First-principles data

ωB97M-V//ωB97X-D3(BJ) run on gas-phase cleavage of AlCl3(OH2)⁺ into AlCl3 and H2O with charge retention on H2O (remark: not checked against measurements) finished: E_diss at 0 K = 3.21 eV
ωB97M-V//ωB97X-D3(BJ) run on gas-phase dissociation SnEt2Cl2⁺ → SnEtCl2 + C2H5⁺ (remark: not checked against measurements) finished: E_diss at 0 K = 1.59 eV
ωB97M-V//ωB97X-D3(BJ) run on gas-phase dissociation GeH2MeCl⁺ → GeHMeCl + H⁺ (remark: not checked against measurements) finished: E_diss at 0 K = 6.74 eV
ωB97M-V//ωB97X-D3(BJ) run on dissociation of GeHI2⁻ into GeI2⁻ and H in the gas phase (remark: not checked against measurements) finished: E_diss at 0 K = 2.84 eV
ωB97M-V//ωB97X-D3(BJ) run on the gas-phase dissociation PdCp(NH2)⁺ → PdCp + NH2⁺ (remark: not checked against measurements; a structure keeps a stray imaginary mode) finished: E_diss at 0 K = 6.04 eV
ωB97M-V//ωB97X-D3(BJ) run on the gas-phase dissociation BEtCl2⁻ → BEtCl + Cl⁻ (remark: not checked against measurements; the ion is at best metastable) finished: E_diss at 0 K = 1.69 eV
ωB97M-V//ωB97X-D3(BJ) run on GeH3I⁻(g) → GeH3(g) + I⁻(g) (remark: not checked against measurements) finished: E_diss at 0 K = 0.52 eV
ωB97M-V//ωB97X-D3(BJ) run on dissociation of TaF4Cl⁻ into TaF3Cl⁻ and F in the gas phase (remark: not checked against measurements) finished: E_diss at 0 K = 5.41 eV
ωB97M-V//ωB97X-D3(BJ) run on loss of neutral C2H4 from Mo(C2H4)(CO)2⁻ to form Mo(CO)2⁻ in the gas phase (remark: not checked against measurements) finished: E_diss at 0 K = 1.74 eV
ωB97M-V//ωB97X-D3(BJ) run on dissociation of ZrOCl2⁻ into ZrCl2⁻ and O in the gas phase (remark: not checked against measurements) finished: E_diss at 0 K = 8.00 eV
ωB97M-V//ωB97X-D3(BJ) run on the gas-phase dissociation GaF2(NH2)⁻ → GaF(NH2)⁻ + F (remark: not checked against measurements) finished: E_diss at 0 K = 4.22 eV
ωB97M-V//ωB97X-D3(BJ) run on the gas-phase dissociation IMe⁺ → C5H7N2⁺ (SMILES [CH2]n1[c-][n+](C)cc1) + H, parent molecule: 1,3-dimethylimidazol-2-ylidene (remark: not checked against measurements) finished: E_diss at 0 K = 2.92 eV
ωB97M-V//ωB97X-D3(BJ) run on gas-phase dissociation BCl(NEt2)⁺ → BCl⁺ + NEt2 (remark: not checked against measurements) finished: E_diss at 0 K = 7.48 eV
ωB97M-V//ωB97X-D3(BJ) run on gas-phase dissociation GaHEt2⁻ → GaHEt⁻ + C2H5 (remark: not checked against measurements; the ion is at best metastable) finished: E_diss at 0 K = 1.89 eV
ωB97M-V//ωB97X-D3(BJ) run on gas-phase dissociation PhCHO⁻ → Ph⁻ + HCO, parent molecule: benzaldehyde (remark: not checked against measurements) finished: E_diss at 0 K = 3.46 eV
ωB97M-V//ωB97X-D3(BJ) run on the gas-phase dissociation SnF(NH2)2⁺ → SnF(NH2)⁺ + NH2 (remark: not checked against measurements) finished: E_diss at 0 K = 2.62 eV
ωB97M-V//ωB97X-D3(BJ) run on the gas-phase dissociation Ni(C2H4)(CO)3⁻ (in loosely held pieces) → Ni(C2H4)(CO)2⁻ + CO (remark: not checked against measurements; the double hybrid and the other functionals disagree) finished: E_diss at 0 K = 0.74 eV
ωB97M-V//ωB97X-D3(BJ) run on gas-phase dissociation GeCl(NMe2)2⁻ → Ge(NMe2)2 + Cl⁻ (remark: not checked against measurements) finished: E_diss at 0 K = 1.10 eV
ωB97M-V//ωB97X-D3(BJ) run on loss of neutral CF3 from In(CF3)3⁻ to form In(CF3)2⁻ in the gas phase (remark: not checked against measurements) finished: E_diss at 0 K = 2.02 eV
ωB97M-V//ωB97X-D3(BJ) run on the gas-phase dissociation Se(NMe2)(OH)⁺ → Se(OH) + NMe2⁺ (remark: not checked against measurements; a ground state's spin is unsure; the ion is taken intact, though it has a lower isomer) finished: E_diss at 0 K = 3.27 eV
ωB97M-V//ωB97X-D3(BJ) run on the gas-phase dissociation AcOtBu⁺ → tBu⁺ + OAc, parent molecule: tert-butyl acetate (remark: not checked against measurements) finished: E_diss at 0 K = 0.89 eV
ωB97M-V//ωB97X-D3(BJ) run on HfF(OH)2⁻(g) → Hf(OH)2(g) + F⁻(g) (remark: not checked against measurements) finished: E_diss at 0 K = 3.91 eV
ωB97M-V//ωB97X-D3(BJ) run on the gas-phase dissociation Co(EtCp)H⁻ → CoH⁻ + EtCp (remark: not checked against measurements; a ground state's spin is unsure) finished: E_diss at 0 K = 3.69 eV
ωB97M-V//ωB97X-D3(BJ) run on gas-phase cleavage of PH(OH)⁺ into PH and OH with charge retention on OH (remark: not checked against measurements) finished: E_diss at 0 K = 8.64 eV
ωB97M-V//ωB97X-D3(BJ) run on the gas-phase dissociation SiBr4⁻ → SiBr3 + Br⁻ (remark: not checked against measurements) finished: E_diss at 0 K = 1.71 eV
ωB97M-V//ωB97X-D3(BJ) run on gas-phase dissociation Mo(CO)3(PMe3)⁺ → Mo(CO)3⁺ + PMe3 (remark: not checked against measurements; far from the other functionals) finished: E_diss at 0 K = 2.63 eV
ωB97M-V//ωB97X-D3(BJ) run on the gas-phase dissociation MgF⁺ → Mg⁺ + F (remark: not checked against measurements) finished: E_diss at 0 K = 4.19 eV
ωB97M-V//ωB97X-D3(BJ) run on gas-phase dissociation Ru(allyl)Cl(CO)⁺ → RuCl(CO)⁺ + allyl (remark: not checked against measurements) finished: E_diss at 0 K = 3.42 eV
ωB97M-V//ωB97X-D3(BJ) run on TaClBr4⁻(g) → TaBr4(g) + Cl⁻(g) (remark: not checked against measurements) finished: E_diss at 0 K = 2.78 eV
ωB97M-V//ωB97X-D3(BJ) run on the gas-phase dissociation Zn(OH)(hfac)⁻ → Zn(OH) + hfac⁻, hfac: hexafluoroacetylacetonato (remark: not checked against measurements) finished: E_diss at 0 K = 2.29 eV
ωB97M-V//ωB97X-D3(BJ) run on the gas-phase dissociation BF3(OH2)⁺ (in loosely held pieces) → BF2(OH2)⁺ + F (remark: not checked against measurements) finished: E_diss at 0 K = 0.93 eV
ωB97M-V//ωB97X-D3(BJ) run on gas-phase dissociation ZnMe(NiPr2)⁺ → Zn(NiPr2) + CH3⁺ (remark: not checked against measurements) finished: E_diss at 0 K = 6.00 eV